* NiAs-type MgSe (P63/mmc, no. 194), +0.75% biaxial strain parallel to (0001): DFT (r2SCAN) theoretical smallest direct gap 3.199 eV [experimental value: unstrained MgSe (zinc blende, F-43m): band gap 4.05 eV (300 K)]
* yttrium cobalt boride YCo3B2 (P6/mmm, no. 191): hybrid DFT (HSE06) density of states within about 0.2 eV of the Fermi level 0.322 states/eV per atom